Relaxed structures from a DFT study of Ni2Al3 (P-3m1); D513 structure, in tension along [2-1-10]

They can include metastable forms, forms that only their symmetry keeps from distorting, and reference structures, such as a clean host or a free molecule. Many lattices were held, and may come from another functional.

The crystal (Ni2Al3), relaxed in r2SCAN with its tensile strain held at 1% and its other strains free:
{"group": "C2/m", "cell": {"a": 6.912, "b": 4.042, "c": 4.854, "beta": 90.01}, "sites": [["Al", "2c", 0, 0, 0.5], ["Al", "4i", 0.1675, 0.5, 0.1482], ["Ni", "4i", 0.1664, 0.5, 0.6459]]}

The crystal (Ni2Al3), relaxed in r2SCAN with its tensile strain held at 2.5% and its other strains free:
{"group": "C2/m", "cell": {"a": 6.886, "b": 4.102, "c": 4.843, "beta": 90.02}, "sites": [["Al", "2a", 0, 0, 0], ["Al", "4i", 0.1687, 0.5, 0.352], ["Ni", "4i", 0.166, 0.5, 0.8544]]}

The crystal (Ni2Al3), relaxed in r2SCAN with its tensile strain held at 5% and its other strains free:
{"group": "C2/m", "cell": {"a": 6.851, "b": 4.202, "c": 4.828, "beta": 90.08}, "sites": [["Al", "2a", 0, 0, 0], ["Al", "4i", 0.1703, 0.5, 0.3524], ["Ni", "4i", 0.1654, 0.5, 0.8548]]}

The crystal (Ni2Al3), relaxed in r2SCAN with its tensile strain held at 7.5% and its other strains free:
{"group": "C2/m", "cell": {"a": 6.819, "b": 4.302, "c": 4.814, "beta": 90.19}, "sites": [["Al", "2c", 0, 0, 0.5], ["Al", "4i", 0.1716, 0.5, 0.8531], ["Ni", "4i", 0.1649, 0.5, 0.3553]]}

The crystal (Ni2Al3), relaxed in r2SCAN with its tensile strain held at 10% and its other strains free:
{"group": "C2/m", "cell": {"a": 6.793, "b": 4.402, "c": 4.799, "beta": 90.32}, "sites": [["Al", "2a", 0, 0, 0], ["Al", "4i", 0.1726, 0.5, 0.3541], ["Ni", "4i", 0.1644, 0.5, 0.8559]]}

The crystal (Ni2Al3), relaxed in r2SCAN with its tensile strain held at 12.5% and its other strains free:
{"group": "C2/m", "cell": {"a": 6.768, "b": 4.502, "c": 4.791, "beta": 90.45}, "sites": [["Al", "2c", 0, 0, 0.5], ["Al", "4i", 0.1734, 0.5, 0.855], ["Ni", "4i", 0.1639, 0.5, 0.3566]]}

The crystal (Ni2Al3), relaxed in r2SCAN with its tensile strain held at 15% and its other strains free:
{"group": "C2/m", "cell": {"a": 6.75, "b": 4.602, "c": 4.777, "beta": 90.58}, "sites": [["Al", "2a", 0, 0, 0], ["Al", "4i", 0.174, 0.5, 0.356], ["Ni", "4i", 0.1636, 0.5, 0.8573]]}

The crystal (Ni2Al3), relaxed in r2SCAN with its tensile strain held at 17.5% and its other strains free:
{"group": "C2/m", "cell": {"a": 6.729, "b": 4.702, "c": 4.765, "beta": 90.78}, "sites": [["Al", "2c", 0, 0, 0.5], ["Al", "4i", 0.1747, 0.5, 0.8574], ["Ni", "4i", 0.1635, 0.5, 0.3586]]}

The crystal (Ni2Al3), relaxed in r2SCAN with its tensile strain held at 20% and its other strains free:
{"group": "C2/m", "cell": {"a": 6.713, "b": 4.802, "c": 4.752, "beta": 90.98}, "sites": [["Al", "2c", 0, 0, 0.5], ["Al", "4i", 0.1752, 0.5, 0.8591], ["Ni", "4i", 0.1635, 0.5, 0.3601]]}

The crystal (Ni2Al3), relaxed in r2SCAN with its tensile strain held at 25% and its other strains free:
{"group": "C2/m", "cell": {"a": 6.676, "b": 5.003, "c": 4.732, "beta": 91.67}, "sites": [["Al", "2c", 0, 0, 0.5], ["Al", "4i", 0.1766, 0.5, 0.8628], ["Ni", "4i", 0.1629, 0.5, 0.3632]]}

The crystal (Ni2Al3), relaxed in r2SCAN with its tensile strain held at 27.5% and its other strains free:
{"group": "C2/m", "cell": {"a": 6.662, "b": 5.103, "c": 4.718, "beta": 92.12}, "sites": [["Al", "2a", 0, 0, 0], ["Al", "4i", 0.178, 0.5, 0.3642], ["Ni", "4i", 0.1623, 0.5, 0.8648]]}

The crystal (Ni2Al3), relaxed in r2SCAN with its tensile strain held at 22.5% and its other strains free:
{"group": "C2/m", "cell": {"a": 6.69, "b": 4.902, "c": 4.743, "beta": 91.33}, "sites": [["Al", "2a", 0, 0, 0], ["Al", "4i", 0.1761, 0.5, 0.3607], ["Ni", "4i", 0.163, 0.5, 0.8615]]}

The crystal (Ni2Al3), relaxed in PBEsol with its tensile strain held at 1% and its other strains free:
{"group": "C2/m", "cell": {"a": 6.915, "b": 4.044, "c": 4.858, "beta": 90.0}, "sites": [["Al", "2a", 0, 0, 0], ["Al", "4i", 0.1676, 0.5, 0.3523], ["Ni", "4i", 0.1663, 0.5, 0.8545]]}

The crystal (Ni2Al3), relaxed in PBEsol with its tensile strain held at 2.5% and its other strains free:
{"group": "C2/m", "cell": {"a": 6.887, "b": 4.104, "c": 4.847, "beta": 90.03}, "sites": [["Al", "2a", 0, 0, 0], ["Al", "4i", 0.1688, 0.5, 0.3525], ["Ni", "4i", 0.1658, 0.5, 0.8548]]}

The crystal (Ni2Al3), relaxed in PBEsol with its tensile strain held at 5% and its other strains free:
{"group": "C2/m", "cell": {"a": 6.849, "b": 4.204, "c": 4.832, "beta": 90.14}, "sites": [["Al", "2c", 0, 0, 0.5], ["Al", "4i", 0.1707, 0.5, 0.8531], ["Ni", "4i", 0.165, 0.5, 0.3555]]}

The crystal (Ni2Al3), relaxed in PBEsol with its tensile strain held at 7.5% and its other strains free:
{"group": "C2/m", "cell": {"a": 6.817, "b": 4.304, "c": 4.815, "beta": 90.18}, "sites": [["Al", "2a", 0, 0, 0], ["Al", "4i", 0.172, 0.5, 0.3537], ["Ni", "4i", 0.1647, 0.5, 0.8557]]}

The crystal (Ni2Al3), relaxed in PBEsol with its tensile strain held at 10% and its other strains free:
{"group": "C2/m", "cell": {"a": 6.785, "b": 4.405, "c": 4.802, "beta": 90.33}, "sites": [["Al", "2a", 0, 0, 0], ["Al", "4i", 0.1734, 0.5, 0.3546], ["Ni", "4i", 0.164, 0.5, 0.8565]]}

The crystal (Ni2Al3), relaxed in PBEsol with its tensile strain held at 12.5% and its other strains free:
{"group": "C2/m", "cell": {"a": 6.76, "b": 4.505, "c": 4.79, "beta": 90.44}, "sites": [["Al", "2a", 0, 0, 0], ["Al", "4i", 0.1743, 0.5, 0.3558], ["Ni", "4i", 0.1633, 0.5, 0.8574]]}

The crystal (Ni2Al3), relaxed in PBEsol with its tensile strain held at 15% and its other strains free:
{"group": "C2/m", "cell": {"a": 6.735, "b": 4.605, "c": 4.78, "beta": 90.75}, "sites": [["Al", "2a", 0, 0, 0], ["Al", "4i", 0.1753, 0.5, 0.357], ["Ni", "4i", 0.1628, 0.5, 0.8583]]}

The crystal (Ni2Al3), relaxed in PBEsol with its tensile strain held at 17.5% and its other strains free:
{"group": "C2/m", "cell": {"a": 6.72, "b": 4.705, "c": 4.766, "beta": 90.92}, "sites": [["Al", "2a", 0, 0, 0], ["Al", "4i", 0.176, 0.5, 0.3585], ["Ni", "4i", 0.1625, 0.5, 0.8595]]}

The crystal (Ni2Al3), relaxed in PBEsol with its tensile strain held at 20% and its other strains free:
{"group": "C2/m", "cell": {"a": 6.697, "b": 4.805, "c": 4.754, "beta": 91.19}, "sites": [["Al", "2c", 0, 0, 0.5], ["Al", "4i", 0.1769, 0.5, 0.8601], ["Ni", "4i", 0.1622, 0.5, 0.3608]]}

The crystal (Ni2Al3), relaxed in PBEsol with its tensile strain held at 25% and its other strains free:
{"group": "C2/m", "cell": {"a": 6.657, "b": 5.005, "c": 4.73, "beta": 91.96}, "sites": [["Al", "2a", 0, 0, 0], ["Al", "4i", 0.179, 0.5, 0.3638], ["Ni", "4i", 0.1615, 0.5, 0.8639]]}

The crystal (Ni2Al3), relaxed in PBEsol with its tensile strain held at 27.5% and its other strains free:
{"group": "C2/m", "cell": {"a": 6.645, "b": 5.105, "c": 4.713, "beta": 92.56}, "sites": [["Al", "2a", 0, 0, 0], ["Al", "4i", 0.1806, 0.5, 0.3661], ["Ni", "4i", 0.1608, 0.5, 0.8655]]}

The crystal (Ni2Al3), relaxed in PBEsol with its tensile strain held at 22.5% and its other strains free:
{"group": "C2/m", "cell": {"a": 6.675, "b": 4.905, "c": 4.743, "beta": 91.53}, "sites": [["Al", "2a", 0, 0, 0], ["Al", "4i", 0.178, 0.5, 0.3618], ["Ni", "4i", 0.1619, 0.5, 0.8622]]}

The crystal (Ni2Al3), relaxed in RPBE with its tensile strain held at 1% and its other strains free:
{"group": "C2/m", "cell": {"a": 7.032, "b": 4.113, "c": 4.935, "beta": 90.0}, "sites": [["Al", "2a", 0, 0, 0], ["Al", "4i", 0.1676, 0.5, 0.6473], ["Ni", "4i", 0.1663, 0.5, 0.1466]]}

The crystal (Ni2Al3), relaxed in RPBE with its tensile strain held at 2.5% and its other strains free:
{"group": "C2/m", "cell": {"a": 7.006, "b": 4.174, "c": 4.925, "beta": 90.02}, "sites": [["Al", "2c", 0, 0, 0.5], ["Al", "4i", 0.1688, 0.5, 0.8529], ["Ni", "4i", 0.1659, 0.5, 0.3537]]}

The crystal (Ni2Al3), relaxed in RPBE with its tensile strain held at 5% and its other strains free:
{"group": "C2/m", "cell": {"a": 6.967, "b": 4.276, "c": 4.91, "beta": 90.05}, "sites": [["Al", "2a", 0, 0, 0], ["Al", "4i", 0.1706, 0.5, 0.3533], ["Ni", "4i", 0.1653, 0.5, 0.8543]]}

The crystal (Ni2Al3), relaxed in RPBE with its tensile strain held at 7.5% and its other strains free:
{"group": "C2/m", "cell": {"a": 6.936, "b": 4.378, "c": 4.896, "beta": 90.14}, "sites": [["Al", "2a", 0, 0, 0], ["Al", "4i", 0.1719, 0.5, 0.354], ["Ni", "4i", 0.1649, 0.5, 0.8548]]}

The crystal (Ni2Al3), relaxed in RPBE with its tensile strain held at 10% and its other strains free:
{"group": "C2/m", "cell": {"a": 6.904, "b": 4.479, "c": 4.883, "beta": 90.23}, "sites": [["Al", "2a", 0, 0, 0], ["Al", "4i", 0.173, 0.5, 0.3549], ["Ni", "4i", 0.1644, 0.5, 0.8554]]}

The crystal (Ni2Al3), relaxed in RPBE with its tensile strain held at 12.5% and its other strains free:
{"group": "C2/m", "cell": {"a": 6.877, "b": 4.581, "c": 4.872, "beta": 90.35}, "sites": [["Al", "2c", 0, 0, 0.5], ["Al", "4i", 0.174, 0.5, 0.8559], ["Ni", "4i", 0.1639, 0.5, 0.3563]]}

The crystal (Ni2Al3), relaxed in RPBE with its tensile strain held at 15% and its other strains free:
{"group": "C2/m", "cell": {"a": 6.854, "b": 4.683, "c": 4.859, "beta": 90.54}, "sites": [["Al", "2a", 0, 0, 0], ["Al", "4i", 0.1748, 0.5, 0.3571], ["Ni", "4i", 0.1633, 0.5, 0.8573]]}

The crystal (Ni2Al3), relaxed in RPBE with its tensile strain held at 17.5% and its other strains free:
{"group": "C2/m", "cell": {"a": 6.834, "b": 4.785, "c": 4.849, "beta": 90.73}, "sites": [["Al", "2c", 0, 0, 0.5], ["Al", "4i", 0.1754, 0.5, 0.8585], ["Ni", "4i", 0.1631, 0.5, 0.3584]]}

The crystal (Ni2Al3), relaxed in RPBE with its tensile strain held at 20% and its other strains free:
{"group": "C2/m", "cell": {"a": 6.812, "b": 4.887, "c": 4.836, "beta": 90.92}, "sites": [["Al", "2c", 0, 0, 0.5], ["Al", "4i", 0.1761, 0.5, 0.8598], ["Ni", "4i", 0.1632, 0.5, 0.3597]]}

The crystal (Ni2Al3), relaxed in RPBE with its tensile strain held at 25% and its other strains free:
{"group": "C2/m", "cell": {"a": 6.778, "b": 5.09, "c": 4.811, "beta": 91.63}, "sites": [["Al", "2c", 0, 0, 0.5], ["Al", "4i", 0.1781, 0.5, 0.8633], ["Ni", "4i", 0.1628, 0.5, 0.3628]]}

The crystal (Ni2Al3), relaxed in RPBE with its tensile strain held at 27.5% and its other strains free:
{"group": "C2/m", "cell": {"a": 6.762, "b": 5.192, "c": 4.793, "beta": 92.24}, "sites": [["Al", "2a", 0, 0, 0], ["Al", "4i", 0.1796, 0.5, 0.3655], ["Ni", "4i", 0.162, 0.5, 0.8645]]}

The crystal (Ni2Al3), relaxed in RPBE with its tensile strain held at 22.5% and its other strains free:
{"group": "C2/m", "cell": {"a": 6.794, "b": 4.988, "c": 4.824, "beta": 91.24}, "sites": [["Al", "2a", 0, 0, 0], ["Al", "4i", 0.1771, 0.5, 0.3615], ["Ni", "4i", 0.163, 0.5, 0.8612]]}
